formula & symmetry & method & remark & Pugh ratio (K/G) & longitudinal sound velocity [km/s] & S-wave velocity V_S [km/s] & mean sound velocity v_m [km/s] & Θ_D [K] & minimum lattice thermal conductivity [W/(m·K)] & experiment \\
\hline
tetragonal NbRu3Si2 & P4/mmm & r2SCAN meta-GGA & metallic, and in good metals electrons carry most of the heat & 2.66 & 6.58 & 3.29 & 3.69 & 463 & 1.3 & - \\
monoclinic Na2S2O3 & P2_1/c & r2SCAN meta-GGA & - & 1.92 & 4.59 & 2.54 & 2.83 & 338 & 0.86 & - \\
monoclinic Y5TiN6 & C2/m & r2SCAN meta-GGA & metallic, and in good metals electrons carry most of the heat & 1.35 & 7.87 & 4.80 & 5.30 & 661 & 1.7 & - \\
tetragonal Hf4PdAg & P4/mmm & r2SCAN meta-GGA & metallic, and in good metals electrons carry most of the heat & 2.59 & 3.92 & 1.98 & 2.22 & 244 & 0.60 & - \\
Ba4YZn5 & P4/mmm & r2SCAN meta-GGA & metallic, and in good metals electrons carry most of the heat & 1.56 & 3.18 & 1.87 & 2.07 & 197 & 0.39 & - \\
rock-salt BaO & Fm-3m & r2SCAN+rVV10 & - & 2.08 & 4.63 & 2.51 & 2.80 & 302 & 0.71 & longitudinal speed of sound = 4.489 km/s (rock salt, 280 K, adiabatic, Hill average of single-crystal constants, ultrasonic pulse), transverse speed of sound = 2.473 km/s (rock salt, 280 K, adiabatic, Hill average of single-crystal constants, ultrasonic pulse), Debye temperature = 291.6 K (rock salt, 298 K, from elastic constants, Hill average of single-crystal constants) \\
triclinic C28H24N2S2 & P-1 & r2SCAN+rVV10 & - & 3.06 & 3.58 & 1.71 & 1.92 & 267 & 0.85 & - \\
Mo2TeSe3 & P-6m2 & r2SCAN+rVV10 & - & 1.42 & 3.62 & 2.18 & 2.41 & 257 & 0.57 & - \\
orthorhombic Ni3Ir & Cmmm & r2SCAN meta-GGA & metallic, and in good metals electrons carry most of the heat & 2.04 & 5.58 & 3.04 & 3.39 & 444 & 1.3 & - \\
CuTe2Cl & P21/c & r2SCAN+rVV10 & - & 1.78 & 2.71 & 1.54 & 1.71 & 169 & 0.36 & - \\
monoclinic V3O5F & P2_1 & r2SCAN+U & - & 2.04 & 8.45 & 4.60 & 5.13 & 704 & 2.1 & - \\
trigonal SrLaIr2Ga2 & P-3m1 & r2SCAN meta-GGA & metallic, and in good metals electrons carry most of the heat & 5.84 & 3.37 & 1.26 & 1.43 & 150 & 0.41 & - \\
triclinic Pt2Cu2Au3 & P-1 & r2SCAN meta-GGA & metallic, and in good metals electrons carry most of the heat & 5.30 & 3.63 & 1.41 & 1.60 & 191 & 0.58 & - \\
tetragonal HfTaIr6 & P4/mmm & r2SCAN meta-GGA & metallic, and in good metals electrons carry most of the heat & 1.62 & 5.33 & 3.10 & 3.44 & 415 & 1.1 & - \\
triclinic ordered Zn2Ga2.5Al0.5 & P-1 & r2SCAN meta-GGA & metallic, and in good metals electrons carry most of the heat & 3.27 & 3.87 & 1.80 & 2.03 & 234 & 0.62 & - \\
tetragonal HfCrIn5 & P4/mmm & r2SCAN meta-GGA & metallic, and in good metals electrons carry most of the heat & 2.63 & 3.52 & 1.77 & 1.98 & 210 & 0.50 & - \\
cubic Sc7In & Fm-3m & r2SCAN meta-GGA & metallic, and in good metals electrons carry most of the heat & 1.70 & 5.30 & 3.05 & 3.38 & 348 & 0.76 & - \\
ThCr2Si2-type SmCo2P2 & - & r2SCAN meta-GGA & metallic, and in good metals electrons carry most of the heat & 1.36 & 6.04 & 3.68 & 4.06 & 499 & 1.3 & - \\
orthorhombic ZrRh5 & Cmmm & r2SCAN meta-GGA & metallic, and in good metals electrons carry most of the heat & 2.00 & 5.94 & 3.25 & 3.63 & 440 & 1.2 & - \\
orthorhombic InAl4S7 & Pmn2_1 & r2SCAN meta-GGA & - & 1.30 & 4.30 & 2.65 & 2.92 & 300 & 0.64 & - \\
Dy-124 (Ba2DyCu4O8) & - & r2SCAN meta-GGA & metallic, and in good metals electrons carry most of the heat & 2.34 & 5.26 & 2.74 & 3.07 & 385 & 1.1 & Debye temperature = 445 K (Dy124, calorimetric, effective value at 100 K, specific heat) \\
tetragonal ScPdPtAu & I-4m2 & r2SCAN meta-GGA & metallic, and in good metals electrons carry most of the heat & 2.58 & 4.33 & 2.19 & 2.45 & 287 & 0.75 & - \\
tetragonal Ti2FeNiBi2 & I-42d & r2SCAN meta-GGA & - & 1.68 & 4.25 & 2.45 & 2.72 & 306 & 0.73 & - \\
HfRhIr2 & P4/mmm & r2SCAN meta-GGA & metallic, and in good metals electrons carry most of the heat & 1.81 & 5.17 & 2.92 & 3.24 & 390 & 1.0 & - \\
Ti2VCoIr2Al2 & P-4m2 & r2SCAN meta-GGA & metallic, and in good metals electrons carry most of the heat & 1.74 & 6.09 & 3.47 & 3.86 & 476 & 1.2 & - \\
tetragonal TiTaFe2 & P4/mmm & r2SCAN meta-GGA & metallic, and in good metals electrons carry most of the heat & 1.82 & 5.28 & 2.98 & 3.31 & 411 & 1.1 & - \\
HfTiCAs & P-3m1 & r2SCAN meta-GGA & metallic, and in good metals electrons carry most of the heat & 1.70 & 5.98 & 3.43 & 3.81 & 465 & 1.2 & - \\
hexagonal Ti2AlB6 & P6/mmm & r2SCAN meta-GGA & metallic, and in good metals electrons carry most of the heat & 1.22 & 11.0 & 6.86 & 7.56 & 1102 & 3.3 & - \\
tetragonal HfZn12 & I4/mmm & r2SCAN meta-GGA & metallic, and in good metals electrons carry most of the heat & 1.75 & 4.73 & 2.69 & 2.99 & 365 & 0.95 & - \\
rhombohedral Ba8Pt3S & R-3m & r2SCAN+rVV10 & metallic, and in good metals electrons carry most of the heat & 2.60 & 2.18 & 1.10 & 1.23 & 103 & 0.19 & - \\
hexagonal V5Ge3B & P6_3/mcm & r2SCAN meta-GGA & metallic, and in good metals electrons carry most of the heat & 1.07 & 6.62 & 4.27 & 4.68 & 597 & 1.5 & - \\
tetragonal WMo14Cr & P4/mmm & r2SCAN meta-GGA & metallic, and in good metals electrons carry most of the heat & 2.07 & 6.36 & 3.45 & 3.85 & 460 & 1.2 & - \\